DFT results

When monoclinic Sn3AsTeS [P2_1/m, no. 11] is calculated with HSE06, the calculated band gap is 0.0 eV.
When monoclinic AuFr2OH [P2_1/m, no. 11] is calculated with HSE06, the calculated band gap is 2.7 eV.